amorphous InGaZnO_x (In/Ga/Zn molar ratio 2/1/3), O atom (bonded to 4 Zn; 3.06 Å from the defect) at an O vacancy holding one H (charge +1; as H on metal; the missing O was bonded to 1 Ga and 3 Zn; nearest metals Zn at 1.8 Å, Zn at 2.0 Å, Zn at 2.3 Å, Ga at 2.9 Å and Zn at 3.4 Å); HSE06 on r²SCAN geometries (remark: such values missed their lab check; a learned potential made the glass); quadrupole coupling C_Q of ¹⁷O -2.87 MHz
amorphous gallium zinc oxide with an atomic Ga:Zn ratio of 1:1, O atom (neighbours Ga at 1.93 Å (which has 4 O), Zn at 1.94 Å (4 O), Ga at 2.00 Å (3 O), Zn at 2.07 Å (4 O); 1.7 Å from the defect) at an O vacancy (charge 0; the missing O was bonded to 2 Ga and 1 Zn; nearest metals Ga at 1.4 Å, Zn at 1.8 Å, Ga at 2.0 Å, Zn at 3.1 Å and Zn at 3.2 Å); HSE06 on r²SCAN geometries (remark: such values missed their lab check; a learned potential made the glass); quadrupole coupling C_Q of ¹⁷O -1.39 MHz; field-gradient asymmetry η 0.77
amorphous indium zinc oxide with an atomic In:Zn ratio of 2:1, O atom (bonded to 3 In and 1 Zn; 3.06 Å from the defect) at interstitial H (charge -1; as H on metal; nearest metals In at 1.8 Å, In at 1.9 Å, Zn at 2.9 Å, In at 3.0 Å and In at 3.2 Å); HSE06 on r²SCAN geometries (remark: such values missed their lab check; a learned potential made the glass; usually not the lowest form at this charge; the sign means little, as η is near 1); quadrupole coupling C_Q of ¹⁷O -1.58 MHz
amorphous In-Ga oxide (In:Ga = 2:1), O atom (bonded to 3 In at 2.05 to 2.09 Å), defect-free, quenched sample 3; DFT-r2SCAN (remark: such values missed their lab check; a learned potential made the glass); quadrupole coupling C_Q of ¹⁷O 5.57 MHz; field-gradient asymmetry η 0.54
amorphous InGaZnO_x (In/Ga/Zn molar ratio 10/1/1), O atom (bonded to 3 In; 2.86 Å from the defect) at interstitial H (charge -1; as H on metal; nearest metals Zn at 1.9 Å, Ga at 2.0 Å, In at 2.1 Å, In at 3.1 Å and In at 3.1 Å); HSE06 on r²SCAN geometries (remark: such values missed their lab check; a learned potential made the glass; usually not the lowest form at this charge); quadrupole coupling C_Q of ¹⁷O 5.71 MHz
amorphous InGaZnO_x (In/Ga/Zn molar ratio 1/4/1), O atom (bonded to 1 In and 2 Ga; 2.84 Å from the defect) at an O vacancy holding one H (charge +1; as H on metal; the missing O was bonded to 1 In and 3 Ga; nearest metals Ga at 1.9 Å, Ga at 2.1 Å, Ga at 2.5 Å, In at 2.5 Å and Ga at 3.2 Å); HSE06 on r²SCAN geometries (remark: such values missed their lab check; a learned potential made the glass); quadrupole coupling C_Q of ¹⁷O 5.63 MHz
amorphous indium gallium oxide with an atomic In:Ga ratio of 1:2, O atom (bonded to 2 In and 1 Ga; 2.91 Å from the defect) at an O vacancy (charge 0; the missing O was bonded to 2 In and 1 Ga; nearest metals Ga at 1.5 Å, In at 1.8 Å, In at 2.3 Å, Ga at 3.4 Å and Ga at 3.4 Å); LAK on r²SCAN geometries (remark: such values missed their lab check; a learned potential made the glass); quadrupole coupling C_Q of ¹⁷O 5.41 MHz
amorphous InGaZnO_x (In/Ga/Zn molar ratio 2/3/1), O atom (bonded to 2 In and 1 Ga; 1.91 Å from the defect) at interstitial H (charge -1; as a hydroxyl; nearest metals Ga at 2.5 Å, In at 2.6 Å, In at 2.7 Å, In at 3.0 Å and In at 3.2 Å); DFT-r2SCAN (remark: such values missed their lab check; a learned potential made the glass; it may ionize in a larger cell; metals trap two of the electrons, and in HSE06 such forms are almost never as stable as charge +1); quadrupole coupling C_Q of ¹⁷O 3.56 MHz; field-gradient asymmetry η 0.57